Computed values

r2SCAN+rVV10 predicts that a Na interstitial in 2H-tungsten diselenide has a nearest-neighbor Na-Se distance (charge state +1) of 2.65 Å.